When the elementary step CH₃C(C)(CH₃)NH₂* + * → CH₃C(C)CH₃* + NH₂* on Ni(111) is calculated with harmonic transition-state theory on r2SCAN+rVV10//rev-vdW-DF2 (remark: the same calculation in rev-vdW-DF2 missed its lab check on barriers), the log10 of the forward rate constant in s⁻¹ at 200 °C is 2.3, the log10 of the forward rate constant in s⁻¹ at 300 °C is 4.2, the log10 of the forward rate constant in s⁻¹ at 400 °C is 5.6 and the lg(k_rev/s⁻¹) at 300 °C, site-normalised, unit coverages is 0.1.
We ran harmonic transition-state theory on rev-vdW-DF2 on SiI₂ transfer from adsorbed cyclo[CH(SiI₂)CHCHCHCH] to the Si-terminated PtSi(011) surface (indexed with b < a < c) to leave adsorbed Cp (remark: this method missed its lab check on barriers) and found that its log10 of the forward rate constant in s⁻¹ at 200 °C is 2.4, its log10 of the forward rate constant in s⁻¹ at 300 °C is 4.4, its log10 of the forward rate constant in s⁻¹ at 400 °C is 5.8 and its lg(k_rev/s⁻¹) at 300 °C, site-normalised, unit coverages is 8.2.
When the reaction Ru(dmpd)* + O* → Ru* + CH3C(CH2)CHC(CH3)CH2O* on Ru(10-11) (dmpd: 2,4-dimethylpentadienyl) is calculated with harmonic transition-state theory on RPBE//rev-vdW-DF2 (remark: the saddle is only one stage's, and another may be higher; a much lower path may exist; DFT didn't follow the whole path), the log10(k_f/s⁻¹) at 200 °C, per site at unit coverages is -17.9, the log10(k_f/s⁻¹) at 300 °C, per site at unit coverages is -12.3, the log10(k_f/s⁻¹) at 400 °C, per site at unit coverages is -8.3 and the lg(k_rev/s⁻¹) at 300 °C, site-normalised, unit coverages is -1.7.
We ran harmonic transition-state theory on RPBE//rev-vdW-DF2 on CH₂OH* → HCHO* + H* on Mo(321) and found that its log10 of the forward rate constant in s⁻¹ at 200 °C is 7.8, its log10 of the forward rate constant in s⁻¹ at 300 °C is 8.6, its log10 of the forward rate constant in s⁻¹ at 400 °C is 9.3 and its lg(k_rev/s⁻¹) at 300 °C, site-normalised, unit coverages is -1.1.
When RhCl(CO)₂(ads) → Rh(CO)₂(ads) + Cl(ads) on Rh(111) at a CH₃ precoverage of 6.0 nm⁻² (1.01 nm² cell) is calculated with harmonic transition-state theory on r2SCAN+rVV10//rev-vdW-DF2 (remark: the same calculation in rev-vdW-DF2 missed its lab check on clean surfaces' barriers; the layer rearranges into a higher form than its reference, and a lower one may exist; the search may have missed a lower arrangement of the layer; the slab's lower magnetic state isn't used; may be too fast, as any rise to the separated fragments isn't counted), the log10 of the forward rate constant in s⁻¹ at 200 °C is 6.8, the log10 of the forward rate constant in s⁻¹ at 300 °C is 8.0, the log10 of the forward rate constant in s⁻¹ at 400 °C is 8.8 and the log10 of the unblocked reaction probability per gas-surface encounter at 300 °C (no blocking by the layer) is 0.0.
When ligand detachment on Al-terminated Al₃Ta(110) (Al(N(CH₃)₂) → Al + N(CH₃)₂, all species adsorbed) is calculated with harmonic transition-state theory on rev-vdW-DF2 (remark: this method missed its lab check on barriers), the log10 of the forward rate constant in s⁻¹ at 200 °C is 10.2, the log10 of the forward rate constant in s⁻¹ at 300 °C is 10.8, the log10 of the forward rate constant in s⁻¹ at 400 °C is 11.3 and the lg(k_rev/s⁻¹) at 300 °C, site-normalised, unit coverages is 7.2.
When the reaction SiH3Cl* → SiH2Cl* + H* on Ni/Si-terminated NiSi(111) precovered with 2.6 Si per nm² (1.16 nm² cell) is calculated with harmonic transition-state theory on r2SCAN+rVV10//rev-vdW-DF2 (remark: the same calculation in rev-vdW-DF2 missed its lab check on clean surfaces' barriers), the log10 of the forward rate constant in s⁻¹ at 200 °C is 8.7, the log10 of the forward rate constant in s⁻¹ at 300 °C is 9.2, the log10 of the forward rate constant in s⁻¹ at 400 °C is 9.5, the lg(k_rev/s⁻¹) at 300 °C, site-normalised, unit coverages is 2.5 and the reactive sticking coefficient at 300 °C (log10) is -3.1.
When the reaction Al(N(CH3)2)2(iPr-amd)* → Al(N(CH3)2)(iPr-amd)* + N(CH3)2* on Al/Ni-terminated NiAl(110) (iPr-amd: N,N'-diisopropylacetamidinate) is calculated with harmonic transition-state theory on rev-vdW-DF2 (remark: this method missed its lab check on barriers), the log10 of the forward rate constant in s⁻¹ at 200 °C is 9.0, the log10 of the forward rate constant in s⁻¹ at 300 °C is 9.5, the log10 of the forward rate constant in s⁻¹ at 400 °C is 9.9, the lg(k_rev/s⁻¹) at 300 °C, site-normalised, unit coverages is 5.9 and the reactive sticking coefficient at 300 °C (log10) is 0.0.